compound  space group  system  functional  electron affinity (EA) [eV]
Sn2Ge4Se3Te3  Cm  (010) slab, thickness t = 12.5 Å  HSE06@PBE  3.88